Computed values

GAM run on tetragonal Sc-Pd-Ga compound Sc4PdGa3 (space group No. 123) (remark: doubtful: it includes the strain energy of another functional's geometry) finished: formation energy = -0.65 eV/atom
r2SCAN+SOC run on trigonal NbWSi2C4 (space group No. 156) (remark: doubtful: it includes the strain energy of another functional's geometry) finished: formation energy = 0.05 eV/atom
MACE-MPA-0 (machine-learned potential) run on tetragonal zirconium tantalum carbide (ZrTaC2) (space group No. 129) finished: formation energy = -0.78 eV/atom
WC run on orthorhombic cesium potassium sulfide (CsKS) (space group No. 62) (remark: doubtful: it includes the strain energy of another functional's geometry) finished: formation energy = -1.10 eV/atom
HSE run on triclinic Ta-Ag-Au compound Ta8Ag3Au (space group No. 1) (remark: doubtful: it includes the strain energy of another functional's geometry) finished: formation energy = 0.19 eV/atom
DFT-LDA run on Sn2Ge4Te3S3 (space group Pm) (remark: doubtful: it includes the strain energy of another functional's geometry) finished: formation energy = -0.22 eV/atom
r2SCAN+SOC run on tetragonal Ca-Sc-Pd compound CaSc2Pd2 (space group No. 127) (remark: doubtful: it includes the strain energy of another functional's geometry) finished: formation energy = -0.65 eV/atom
r2SCAN+rVV10 run on monoclinic Tl2SnF2Br4 (space group No. 12) finished: formation energy = -1.54 eV/atom